First-principles data

DFT-r2SCAN run on Ta3C [R-3m] finished: magnetic moment per atom = 0.00 μB per atom
r²SCAN+U run on Cu2Mn(AsO4)2 [P-1], (101) surface finished: γ_surf = 0.50 J m⁻²
r²SCAN+U run on Fe4Ti2O9 [P1], (001) surface, on: anion finished: anion-site hydrogen adsorption energy ΔE_ads = 0.38 eV
r²SCAN, against HSE06's band edges run on Ga3AlP4 [I-42m], Ni on the Ga site (Ni_Ga) finished: donor ionization energy = 2.23 eV, energy of the defect's acceptor level (E_VBM = 0) = 0.80 eV, depth of the defect's deepest level from the nearer band edge = 0.80 eV
DFT-r2SCAN run on CaWO4 [C2/c] finished: crystal density = 6.29 g/cc, energy above the convex hull of competing phases = 59 meV per atom, cohesive energy of the solid = 6.39 eV atom⁻¹; vs experiment: CaWO4 (I41/a): density = 6.062 g/cm³ (293 K)
DFT-r2SCAN run on eta-Ti3NiAl2N finished: crystal density = 4.95 g/cc, energy above the convex hull of competing phases = -54 meV per atom, cohesive energy of the solid = 5.42 eV atom⁻¹, DOS at EF = 0.30 per eV per atom
DFT-r2SCAN run on Ta2Ir3B5 [Cmcm] finished: formation enthalpy = -0.28 eV atom⁻¹
r²SCAN+D4 run on Si2S [Cmcm] finished: mean atomic volume = 21.3 Å^3/atom
DFT-r2SCAN run on Nb3GaSi [Pmc2_1] finished: calculated Eg = 0.00 eV
DFT-r2SCAN run on Sr4Ir6O19 [I23], neutral Sr vacancy, Sr-rich finished: energy of formation = 8.44 eV
DFT-r2SCAN run on Ga2AlAsTe3 [P1], neutral Al vacancy (V_Al), Al-rich limit finished: energy of formation = 3.09 eV
DFT-r2SCAN run on trirutile FeTa2O6, (103) surface finished: γ_surf = 1.23 J m⁻²